Simulation summary

Task: estimate the transition-state theory on ωB97M-V//r2SCAN+rVV10 result for the reaction O-H* + RuO4 → O-RuO3(OH)* at a full inhibitor layer of CF3COOH (bound by CF3COOH + OH* → C2O2F3* + H2O; 3.4 per nm²), less one molecule per cell, on a-SiO2 (4.1 OH/nm²) (lateral cell area 1.45 nm², under 10 Pa of gas) (remark: not checked against measurements; its electronic state is in doubt; one patch of a glass that a learned potential made; the product can fall back, so it assumes a further step that takes 1 s; the slab has a lower form; with estimated vibrations).
Answer: log10 of the net rate per site in s⁻¹, ignoring competing reactions (150 °C) -21.7, log10 of the net rate per site in s⁻¹, ignoring competing reactions (250 °C) -19.9 and log10 of the net rate per site in s⁻¹, ignoring competing reactions (350 °C) -18.6

Q: What does transition-state theory on r2SCAN+rVV10 give for the reaction O-H* + SiH4 → O-SiH3* + H2 on a-HfO2 (6.7 OH/nm²) (lateral cell area 1.19 nm², under 10 Pa of gas) (remark: this method missed its lab check on sticking probabilities; one patch of a glass that a learned potential made)?
A: The log10 of the net rate per site in s⁻¹, ignoring competing reactions (150 °C) is -3.7, the log10 of the net rate per site in s⁻¹, ignoring competing reactions (250 °C) is -2.7, the log10 of the net rate per site in s⁻¹, ignoring competing reactions (350 °C) is -2.1 and the log10 of the net rate per site in s⁻¹, ignoring competing reactions (450 °C) is -1.6.

Task: estimate the transition-state theory on rev-vdW-DF2//r2SCAN+rVV10 result for the reaction O-H* + MoO2Cl2 → O-MoO2Cl* + HCl at a full inhibitor layer of bis(dimethylamino)dimethylsilane (bound by SiMe2(NMe2)2 + H* → SiC4H12N* + C2H7N; 2.0 per nm²), less one molecule per cell, on β-Si3N4(0001) surface with OH and NH densities of 6.0 and 6.0 nm⁻², respectively (lateral cell area 1.50 nm², under 10 Pa of gas) (remark: not checked against measurements; the slab has a lower form; with estimated vibrations).
Answer: log10 of the net rate per site in s⁻¹, ignoring competing reactions (250 °C) -2.2, log10 of the net rate per site in s⁻¹, ignoring competing reactions (400 °C) -1.7 and log10 of the net rate per site in s⁻¹, ignoring competing reactions (550 °C) -1.4

Q: What does transition-state theory on rev-vdW-DF2//r2SCAN+rVV10 give for the reaction O-H* + AlMe2(OiPr) → O-AlMe(OiPr)* + CH4 (AlMe2(OiPr) = isopropoxodimethylaluminium) at a full inhibitor layer of aniline (bound by aniline + OH* → C6H6N* + H2O; 4.5 per nm²), less one molecule per cell, on amorphous Al2O3 with 7.2 OH per nm² (1.11 nm² cell, gas at 10 Pa) (remark: not checked against measurements; an unconfirmed saddle; one patch of a glass that a learned potential made; other bonds change too; the slab has a lower form; with estimated vibrations)?
A: The log10 of the net rate per site in s⁻¹, ignoring competing reactions (150 °C) is -4.0, the log10 of the net rate per site in s⁻¹, ignoring competing reactions (250 °C) is -4.5 and the log10 of the net rate per site in s⁻¹, ignoring competing reactions (350 °C) is -4.8.

Task: estimate the transition-state theory on rev-vdW-DF2//r2SCAN+rVV10 result for the reaction Hf(NMe2)4 → Hf(NMe2)3* + NMe2* (Hf(NMe2)4 = tetrakis(dimethylamido)hafnium) at a full inhibitor layer of pivalic acid (bound by tBuCOOH → C5H9O2* + ½ H2; 3.8 per nm²), less one molecule per cell, on bare Ru(0001) (1.57 nm² cell, gas at 10 Pa) (remark: not checked against measurements; from a constrained structure, not a true saddle; the final products' energy is unknown; the inhibitors move aside, over an unknown barrier; with estimated vibrations).
Answer: log10 of the net rate per site in s⁻¹, ignoring competing reactions (150 °C) -42.3, log10 of the net rate per site in s⁻¹, ignoring competing reactions (250 °C) -35.5 and log10 of the net rate per site in s⁻¹, ignoring competing reactions (350 °C) -30.9

Q: What does transition-state theory on rev-vdW-DF2//r2SCAN+rVV10 give for the reaction HfCp(NMe2)3 → C11H22HfN3* + H* (by C-H scission; HfCp(NMe2)3 = (cyclopentadienyl)tris(dimethylamido)hafnium) at a full inhibitor layer of acetic acid (bound by AcOH → C2H3O2* + ½ H2; 7.4 per nm²), less one molecule per cell, on clean W(110) surface (lateral cell area 1.48 nm², under 10 Pa of gas) (remark: not checked against measurements; a product has no bond to the surface, and might desorb; assumes that the H is carried off; with estimated vibrations)?
A: The log10 of the net rate per site in s⁻¹, ignoring competing reactions (150 °C) is -31.3, the log10 of the net rate per site in s⁻¹, ignoring competing reactions (250 °C) is -26.7 and the log10 of the net rate per site in s⁻¹, ignoring competing reactions (350 °C) is -23.5.

Task: estimate the transition-state theory on optB88-vdW//r2SCAN+rVV10 result for the reaction RuO4 → RuO3* + O* at a full inhibitor layer of benzotriazole (bound by benzotriazole → C6H4N3* + ½ H2; 5.0 per nm²), less one molecule per cell, on clean (100) surface of TiN (lateral cell area 1.78 nm², under 10 Pa of gas) (remark: not checked against measurements; from a constrained structure, not a true saddle; the adsorbed precursor is ionized, so this holds only at about one per cell; the rate leaves out the wait in a deeper state, so may be far too fast; the top may be a constrained point on the way into the layer; with estimated vibrations).
Answer: log10 of the net rate per site in s⁻¹, ignoring competing reactions (150 °C) -3.8, log10 of the net rate per site in s⁻¹, ignoring competing reactions (250 °C) -3.0 and log10 of the net rate per site in s⁻¹, ignoring competing reactions (350 °C) -2.4

Q: What does transition-state theory on rev-vdW-DF2//r2SCAN+rVV10 give for the reaction MoCl5 → MoCl4* + Cl* at a full inhibitor layer of benzotriazole (bound by benzotriazole → C6H5N3*; 2.0 per nm²), less one molecule per cell, on clean Mo(110) surface (lateral cell area 1.54 nm², under 10 Pa of gas) (remark: not checked against measurements; an upper limit; other bonds change too; with estimated vibrations)?
A: The log10 of the net rate per site in s⁻¹, ignoring competing reactions (250 °C) is 4.1, the log10 of the net rate per site in s⁻¹, ignoring competing reactions (400 °C) is 4.1 and the log10 of the net rate per site in s⁻¹, ignoring competing reactions (550 °C) is 4.0.

Task: estimate the transition-state theory on r2SCAN+rVV10 result for the reaction [C2F3O2]* + Ru(tmm)(CO)3 → [C2F3O2]Ru(tmm)(CO)2* + CO (Ru(tmm)(CO)3 = tricarbonyl(trimethylenemethane)ruthenium) at a full inhibitor layer of CF3COOH (bound by CF3COOH → C2O2F3* + ½ H2; 6.1 per nm²), less one molecule per cell, on bare Cu(111) (1.48 nm² cell, gas at 10 Pa) (remark: not checked against measurements; no saddle was found; the products lie above the transition state; with estimated vibrations).
Answer: log10 of the net rate per site in s⁻¹, ignoring competing reactions (150 °C) -18.5, log10 of the net rate per site in s⁻¹, ignoring competing reactions (250 °C) -15.0 and log10 of the net rate per site in s⁻¹, ignoring competing reactions (350 °C) -12.7